Calculated properties

According to r²SCAN, AlAs3K2Zn2 (P63mc) has a magnetic moment of 0.0 Bohr magnetons per atom.
At the r²SCAN level, KOTl (Cm) shows a magnetic moment of 0.0 Bohr magnetons per atom.
At the GGA-PBEsol level, B6CrTa2 (P6/mmm) shows a magnetic moment of 0.2 Bohr magnetons per atom.
At the r²SCAN level, GeOs2AsS2 (Cm) shows a magnetic moment of 0.0 Bohr magnetons per atom.
According to r²SCAN, Cd11Na2 (Pm-3) has a magnetic moment of 0.0 Bohr magnetons per atom.
According to r²SCAN+rVV10, La2O4Zn (I4/mmm) has a magnetic moment of 0.0 Bohr magnetons per atom.
At the GGA-PBEsol level, LiMgSi (F-43m) shows a magnetic moment of 0.0 Bohr magnetons per atom.
At the r²SCAN level, BeLiPt3Zn (P4mm) shows a magnetic moment of 0.0 Bohr magnetons per atom.
According to r²SCAN, AsIMg2 (R-3m) has a magnetic moment of 0.0 Bohr magnetons per atom.
According to r²SCAN, B2NiY (Pnma) has a magnetic moment of 0.0 Bohr magnetons per atom.
According to r²SCAN+rVV10, RbCaH2F (P4/mmm) has a magnetic moment of 0.0 Bohr magnetons per atom.
According to r²SCAN+rVV10, bismuth monobromide (Cmcm) has a magnetic moment of 0.0 Bohr magnetons per atom.
At the r²SCAN level, AgZn2InSe4 (I-4) shows a magnetic moment of 0.0 Bohr magnetons per atom.
According to r²SCAN+rVV10, Be2O3Rb2 (Immm) has a magnetic moment of 0.0 Bohr magnetons per atom.
According to r²SCAN, Mg2Pt2Al (I4/mmm) has a magnetic moment of 0.0 Bohr magnetons per atom.
According to GGA-PBE, F4NaTl3 (R-3m) has a magnetic moment of 0.0 Bohr magnetons per atom.
According to r²SCAN, HgMg3Pt2 (P4/mmm) has a magnetic moment of 0.0 Bohr magnetons per atom.
At the r²SCAN level, neodymium aluminate (R-3c) (remark: 4f moments left out) shows a magnetic moment of 0.0 Bohr magnetons per atom.
According to GGA-PBE, AlMoReTi (F-43m) has a magnetic moment of 0.0 Bohr magnetons per atom.
According to r²SCAN+rVV10, BiLiS2 (C2/m) has a magnetic moment of 0.0 Bohr magnetons per atom.
At the r²SCAN level, BiSbSc2 (R-3m) shows a magnetic moment of 0.0 Bohr magnetons per atom.
According to r²SCAN, AgF4O2Tc (P-421m) has a magnetic moment of 0.0 Bohr magnetons per atom.
According to r²SCAN, F2Na3Sb (P-3m1) has a magnetic moment of 0.0 Bohr magnetons per atom.
According to r²SCAN+rVV10, sodium tin trichloride (Pnma) has a magnetic moment of 0.0 Bohr magnetons per atom.
At the r²SCAN+rVV10 level, α-zirconium diiodide shows a magnetic moment of 0.0 Bohr magnetons per atom.
At the r²SCAN level, B4C4SmTh (P4/m) (remark: 4f moments left out) shows a magnetic moment of 0.0 Bohr magnetons per atom.
According to GGA-PBEsol, tetrarooseveltite (bismuth(III) arsenate) has a magnetic moment of 0.0 Bohr magnetons per atom.
At the r²SCAN level, Y2CBi (P63/mmc) shows a magnetic moment of 0.0 Bohr magnetons per atom.
According to GGA-PBEsol, LaPdSi (P-6m2) has a magnetic moment of 0.0 Bohr magnetons per atom.
At the r²SCAN+rVV10 level, Ca2Sn3Te5 (I4/mmm) shows a magnetic moment of 0.0 Bohr magnetons per atom.
According to r²SCAN, Sb2O3 (Pccn) has a magnetic moment of 0.0 Bohr magnetons per atom.
According to r²SCAN, N3Y2Zr (Immm) has a magnetic moment of 0.0 Bohr magnetons per atom.